- Si dangling bond (backed by two Si and one O) with added F near the interface of HfO2/SiO2 on Si(001), 0.6 Å into the Si from interface 1, the upper (001) face of Si against SiO2: DFT-HSE06 (remark: one site in one model; the site was built around H, so may be tight; a lower structure may be missing; not checked against measurements) binding energy (positive = bound) relative to interstitial F located 6.5 Å into the Si, with the Fermi level at the Si valence band maximum 2.31 eV, Eb (relative to F_i at 6.5 Å depth in Si, EF = EV + Eg/2 of Si, positive if bound) 3.28 eV, energy cost of moving the bound F to an interstitial site 6.5 Å into the Si when the Fermi level lies at the Si conduction band minimum (CBM) 3.31 eV